formula	symmetry	method	result
BaMnAsF	P4/nmm	r²SCAN+rVV10	crystallographic density Dx 5.54 g/cm³; energy above the convex hull of competing phases -38 meV per atom; cohesive energy per atom 4.65 eV/atom
Rb₂BiH	Cmcm	r2SCAN meta-GGA	crystallographic density Dx 3.56 g/cm³; energy above the convex hull of competing phases 13 meV per atom
InTiTaO6	P42	r2SCAN meta-GGA	crystallographic density Dx 6.97 g/cm³; energy above the convex hull of competing phases 43 meV per atom; cohesive energy per atom 6.38 eV/atom
Bi₂Te	P-3m1	r²SCAN+D4	crystallographic density Dx 9.00 g/cm³; energy above the convex hull of competing phases 155 meV per atom; total DOS at the Fermi energy 0.59 per eV per atom
BeHfF₆	P1	rev-vdW-DF2	crystallographic density Dx 5.52 g/cm³; energy above the convex hull of competing phases 73 meV per atom
ordered Na₀.₅Li₁.₅Ge	Pnma	r2SCAN meta-GGA	crystallographic density Dx 2.90 g/cm³; energy above the convex hull of competing phases -19 meV per atom; cohesive energy per atom 2.61 eV/atom; total DOS at the Fermi energy 0.17 per eV per atom
CaSeO₃	P2₁/m	r²SCAN+rVV10	crystallographic density Dx 4.10 g/cm³; energy above the convex hull of competing phases 44 meV per atom; cohesive energy per atom 4.73 eV/atom
Pd₂Te₄Se₃	P3m1	r²SCAN+rVV10	crystallographic density Dx 7.25 g/cm³; energy above the convex hull of competing phases 20 meV per atom; cohesive energy per atom 3.22 eV/atom; total DOS at the Fermi energy 0.30 per eV per atom